α-quartz SiO2(0001) with a geminal silanol density of 9.7 nm⁻², surface O atom (bonded to H and Si, and to Al of the adsorbate; donating an H bond to O; 0.1 Å below the adsorbate-free surface's top heavy atom) beside intact adsorbed AlMe3, surface concentration Γ = 0.70 nm⁻² / r2SCAN+rVV10 / bond distance R(O–H): 1.00 Å / bond distance R(O–Si): 1.65 Å / O(surface)-Al(adsorbate) bond distance: 2.00 Å / length of the hydrogen bond donated to oxygen, measured between H and the acceptor: 1.63 Å